Simulation summary

| Compound | Case | Method | Remark | C_Q (e²qQ/h) of ⁶⁷Zn [MHz] |
|---|---|---|---|---|
| amorphous InGaZnO4 | Zn atom (bonded to 4 O; to 5 O without the defect; 2.42 Å from the defect) at an O vacancy holding one H (charge -1; as H on metal; the missing O was bonded to 1 In, 2 Ga and 1 Zn; nearest metals Ga at 1.8 Å, Ga at 2.1 Å, In at 2.3 Å, Zn at 2.4 Å and In at 3.7 Å) | HSE06 on r2SCAN geometries | such values missed their lab check; a learned potential made the glass; metals trap two of the electrons, and in HSE06 such forms are almost never as stable as charge +1 | 21.5 |